Simulation summary

[PBEsol] molybdenum nitride (MoN) (space group P-6m2, hexagonal): magnetic moment = 0.00 μB/atom
[r2SCAN] W-Re-Be compound W₂Re₃Be (space group P6₃/mmc, hexagonal): magnetic moment = 0.00 μB/atom
[r2SCAN] Hg4SiO4 (space group I41/a): magnetic moment = 0.00 μB/atom
[r2SCAN] Ti-Pt-Au compound Ti₂PtAu (space group I4/mmm, tetragonal): magnetic moment = 0.00 μB/atom
[PBE] manganese silicide (Mn₃Si) (space group P6₃/mmc, hexagonal): magnetic moment = 0.00 μB/atom
[PBE] LuBS3 (space group Pna21): magnetic moment = 0.00 μB/atom
[r2SCAN] Heusler LiPd₂Si: magnetic moment = 0.00 μB/atom
[r2SCAN] barium chromium tungsten oxide (Ba₂CrWO₆) (space group I4/mmm, tetragonal): magnetic moment = 0.00 μB/atom
[r2SCAN] FeNi2Zn (space group I4/mmm): magnetic moment = 1.03 μB/atom
[PBE] Cs-Au-Hg compound CsAuHg (space group Cmcm, orthorhombic): magnetic moment = 0.00 μB/atom
[r2SCAN] MnCrO2 (space group C2/c): magnetic moment = 0.25 μB/atom
[r²SCAN+rVV10] hafnium tantalum telluride (HfTa₃Te₆) (space group Cm, monoclinic) (remark: the magnetic order is undecided): magnetic moment = 0.00 μB/atom
[r2SCAN] ordered Rb₀.₅Na₀.₅F (space group P4/mmm, tetragonal): magnetic moment = 0.00 μB/atom
[r2SCAN] Fe-Os-Ga compound Fe₃Os₃Ga₂ (space group P-4m2, tetragonal): magnetic moment = 1.17 μB/atom
[r2SCAN] ordered RbW₁.₅Mo₁.₅Te₃ (space group P-6, hexagonal): magnetic moment = 0.00 μB/atom
[r2SCAN] cobalt tantalum molybdenum nitride (Co₃TaMo₄N₈) (space group P6₃/mmc, hexagonal): magnetic moment = 0.00 μB/atom